DFT results

When SnB2O5 (space group P21/c) is calculated with HSE06, the calculated band gap is 3.7 eV.
When CuAsTe (space group Pnma) is calculated with r2SCAN, the calculated band gap is 0.0 eV.
When MgMo6O12 (magnesium molybdenum oxide) (space group R-3) is calculated with r2SCAN, the calculated band gap is 1.1 eV.
We ran r2SCAN+rVV10 on calcite-type aluminum orthoborate and found that its calculated band gap is 6.8 eV.